* a-SiO2 with an OH site density of 4.1 sites/nm², reaction Ru(tmm)(CO)3 → Ru(tmm)(CO)2* + CO (Ru(tmm)(CO)3 = tricarbonyl(trimethylenemethane)ruthenium) at a full inhibitor layer of HCOOH (bound by HCOOH + OH* → CHO2* + H2O; 4.1 per nm²), less one molecule per cell,, lateral cell area 1.45 nm², under 10 Pa of gas: transition-state theory on rev-vdW-DF2//r2SCAN+rVV10 (remark: not checked against measurements; one patch of a glass that a learned potential made; the slab has a lower form; with estimated vibrations) log10 of the net rate per site in s⁻¹ at 150 °C, ignoring competing reactions -19.0, log10 of the net rate per site in s⁻¹ at 250 °C, ignoring competing reactions -15.7, log10 of the net rate per site in s⁻¹ at 350 °C, ignoring competing reactions -13.5